First-principles data

sodium tetrabromoaluminate in I41/a, no. 88 was studied in r²SCAN+rVV10, where its static εr equals 8.1.
Within DFT (PBEsol), ErSc3O6 in Cc, no. 9 is found to have a static εr of 16.3.
Within r2SCAN meta-GGA, Li2CaSnS4 in I-42m, no. 121 is found to have a static εr of 12.1.
ThAg2As2 in P-3m1 was studied in HSE06 hybrid DFT, where its static εr equals 23.9.
BaCa2GeF2 in P-3m1, no. 164 was studied in r2SCAN meta-GGA, where its static εr equals 15.2.
thorium nitride chloride in P4/nmm, no. 129 was studied in r²SCAN+rVV10, where its static εr equals 21.1.
lead pyrotantalate in Cmc21, no. 36 was studied in HSE06 hybrid DFT, where its static εr equals 66.8.
Within r2SCAN meta-GGA, cesium auride oxide in P63/mmc, no. 194 is found to have a static εr of 11.1.
Within r2SCAN meta-GGA, CsZnNbTe4 in I-4, no. 82 is found to have a static εr of 9.9.
Within r2SCAN meta-GGA, Ba3Cu2Sc2O5S2 in I4/mmm is found to have a static εr of 22.1.
Within r2SCAN meta-GGA, langbeinite-type Cs2Mg2W3O12 is found to have a static εr of 6.7.
CaHg2B6O12 in C2, no. 5 was studied in HSE06 hybrid DFT, where its static εr equals 5.7.